With DD-RSH-CAM, we obtain for Be on Sn's site in Zn2SnO4 (P4122) (remark: this charge state isn't settled) a nearest-neighbour Be–O distance, charge state -2 of 1.55 Å and a displacement of Be from the lattice site in charge state -2 of 0.88 Å.